Computed values

PBEsol ΔSCF on HSE06 geometries run on Al2O3-covered Al0.25Ga0.75N(0001), Ga atom (bonded to 1 O at 1.91 Å and 3 N at 1.93 to 1.97 Å; 3.5 Å from the defect's centre; 0.9 Å into the Al0.25Ga0.75N from the interface at the Ga face (0001) of Al0.25Ga0.75N) at interstitial H (charge +1; 0.7 Å into the amorphous Al2O3 from the interface at the Ga face (0001) of Al0.25Ga0.75N) in a stack (remark: atoms' shifts narrowly missed their lab check; one small model of the interface; the glass has partly ordered; a bond of the stack has broken) finished: E_B(Ga 2p) − ⟨E_B⟩(Ga 2p inside defect-free Al0.25Ga0.75N) = 0.76 eV, Ga 2p initial-state shift with respect to the average binding energy in the interior of the Al0.25Ga0.75N without the defect = 0.52 eV, screening contribution to the Ga 2p core-level shift, referenced to the average inside the Al0.25Ga0.75N without the defect = 0.24 eV
LAK on r2SCAN geometries run on amorphous indium-zinc oxide (5:1 In:Zn), O atom (bonded to 3 In; 3.26 Å from the defect) at two interstitial H from a split H2 (charge 0; as one H on metal and a hydroxyl; the metals nearest to either H are In at 1.8 Å, Zn at 2.3 Å, Zn at 2.4 Å, In at 2.8 Å and In at 2.8 Å) (remark: such values missed their lab check; a learned potential made the glass) finished: ¹⁷O quadrupole coupling C_Q (eQV_zz/h) = 3.32 MHz
one-shot HSE06 on r2SCAN+rVV10 orbitals and geometries run on a free-standing (110) film of 6 cation layers cut from tetragonal (P42/nmc) ZrO2, indexed on a 3.6 × 3.6 × 5.2 Å cell, with 2 HCl taken up on each face per 26 Å² cell (remark: not checked against measurements; the bare film is only metastable; it may have no barrier to the lower form; only metastable) finished: energy of adsorption on the initially bare film, per HCl (negative when energetically favoured) = -1.393 eV
r2SCAN+rVV10 run on free-standing Hf0.5Zr0.5O2 slab (parent phase: tetragonal P42/nmc, orientation: (100), cation layers: 8), indices in the a, b, c = 3.6, 3.6, 5.2 Å setting, Hf/Zr alternating plane by plane, after adsorption of 1 H2O per side per 37 Å² cell (remark: not checked against measurements; it may have no barrier to the lower form; sensitive to the arrangement of H; only metastable; the k-mesh can miss a band edge) finished: ionisation energy I (mean of top and bottom faces) = 6.65 eV, electron affinity averaged over both surfaces = 2.10 eV
r2SCAN-D4/SMD//B3LYP-D4 run on attack of HF2⁻(aq) that breaks the Sn–O bond of Sn(OH)3-OSi(OH)3 (a cluster representing tin silicate), extra explicit waters: 3, etchant: 1 M, path: new group binds to the metal first (remark: this method missed its lab check; includes the metal's uptake of water; the metal may hold too few waters; forms with a further bridge, which can be much lower, were left out) finished: Gibbs free energy of TS2 (Sn–F bond formation and 2 H transfers) relative to the separated reactants at 25 °C = -43.4 kJ mol⁻¹, ΔG(IM2) relative to isolated reactants (bond unbroken, new metal-bound group other than H₂O, T = 25 °C) = -91.9 kJ mol⁻¹, Gibbs free energy of TS3 (Sn-O bond cleavage) relative to the separated reactants at 25 °C = -66.4 kJ mol⁻¹
PBEsol on rescaled r2SCAN geometries run on NbAl3 (#139), P_i, lowest-energy site, P coordinated by 5 Al and 3 Nb, host Al atoms pushed off their lattice sites, referenced to P2 gas (remark: not checked against measurements) finished: heat of solution without zero-point correction = 2.72 eV, solution energy including r2SCAN zero-point energy = 2.77 eV
HSE06 (partly with r2SCAN force constants) + T-matrix and Boltzmann transport run on B3 AlP, B_i, defects of charge +1 at 1 × 10²⁰ cm⁻³, no scattering by free electrons or holes (remark: the same calculation in r2SCAN missed its lab check on dopants that give free carriers; the defect's scattering is probably a little low; from a small supercell, whose images affect the defect strongly) finished: lattice thermal conductivity at 300 K with defect scattering from force-constant changes only (defect mass neglected) = 49.0 W/m-K
r2SCAN run on rutile SnO2 (P42/mnm), interstitial Sb, in the lowest form on its migration path (remark: not checked against measurements) finished: relaxation volume for q = +3, E_F at the VBM = 24.4 Å^3, relaxation volume of the defect with charge +3, electron chemical potential at the CBM = 50.1 Å^3
r2SCAN+rVV10//rev-vdW-DF2 run on ZrCp2 adsorbed on Al-terminated D023-ZrAl3(110) (remark: the same calculation in rev-vdW-DF2 missed its lab check) finished: E_f [reference phases: Zr(s), CH4(g), H2(g)] = 9.96 eV
PBE0-D3(BJ) on r2SCAN+rVV10 geometries run on PSG with a 1:8 P:Si atomic ratio (modeled as Si32P4O74), reaction Si-O + CH3OH → Si-OCH3 + H-O of one molecule with one Si-O bond, one representative site, d(Si–O) = 1.61 Å, ∠Si–O–Si = 162°, attacked Si bound to 4 O, leaving O to 2 Si (remark: not checked against measurements; the glass is a bond-switching model) finished: relative energy ΔE of the reactant complex (free gas + empty glass = 0) = -0.41 eV
HSE06 run on Cu on In's site near the interface of amorphous HfO2 on amorphous In2O3, 3.2 Å into the amorphous In2O3 from interface 1 (remark: one site in one model; a metastable level; the glass itself may hold the carrier; includes a wider rearrangement of the stack) finished: defect level (0/-1) above E_V of a-In2O3 = 1.42 eV
binary-encounter-Bethe (BEB) theory on G0W0 levels//ωB97X-D3(BJ) run on gaseous Zr(NEtMe)3, name: tris(ethylmethylamido)zirconium (remark: not checked against measurements) finished: total ionisation cross section σ_ion for 8 eV electrons = 0.947 Å², total ionisation cross section σ_ion for 10 eV electrons = 2.57 Å², total ionisation cross section σ_ion for 12 eV electrons = 4.43 Å², total ionisation cross section σ_ion for 15 eV electrons = 8.73 Å², total ionisation cross section σ_ion for 20 eV electrons = 17.8 Å², total ionisation cross section σ_ion for 30 eV electrons = 30.3 Å²
r2SCAN+rVV10 run on a parallel bilayer of WSi2N4 sliding from AbBcBbA BcCaCcB to AbBcBbA CaAbAaC stacking, under a vertical pressure of 4 GPa, sites lettered from the bottom, anions in capitals (remark: not checked against measurements) finished: C11 component of the monolayer's 2D stiffness tensor = 601.3 N/m, C12 component of the monolayer's 2D stiffness tensor = 168.4 N/m
PBEsol run on Ni3Al (#221), L1_2 structure, uniaxial tension along [111], all other stress components relaxed (remark: not checked against measurements; in PBEsol an instability sets in before the peak) finished: critical engineering strain ε_c at peak tensile stress = 25 %
a mean-field microkinetic model on rev-vdW-DF2 (worse than guessing on published processes) run on thermal ALD of Cu on Cu(111) from [Cu(Me-amd)]2, then O2, then NH3, doses: 10 Pa for 2 s then 100 Pa for 10 s then 100 Pa for 10 s, with 5 s purges, Me-amd: N,N'-dimethylacetamidinate (remark: this model missed its lab check; the precursor already loosens a ligand as it lands; the model has no sink for the precursor's carbon, so any that stays limits growth; saturation is unsure, as dense layers rebuild the surface; unlimited, CVD-like growth from an endless supply of gas, with solid C favoured) finished: net Cu atom uptake per ALD cycle at 400 °C = 240000 atoms/nm²
rev-vdW-DF2 run on solid Mn(C7H11)(CO)3 (C7H11 has SMILES C=C(C)[CH-]C(=C)C), molecular crystal, SG P21/m, 2 f.u./primitive cell finished: average Mn–C bond length = 2.031 angstrom, nearest O–H distance between neighboring molecules = 2.42 angstrom, nearest C–H distance between neighboring molecules = 2.99 angstrom, shortest intermolecular C···C distance = 3.56 angstrom, nearest Mn–C distance between neighboring molecules = 4.38 angstrom